{"compound": "β-TiLi₂O₃", "space_group": "C2/c", "method": "PBEsol", "remark": "doubtful", "CBM effective mass [mₑ]": 1.66}
{"compound": "tetragonal V₆Na₃N₁₁", "space_group": "P4bm", "system": "ε_biax = +1.2% in the (100) plane", "method": "r2SCAN", "CBM effective mass [mₑ]": 1.63}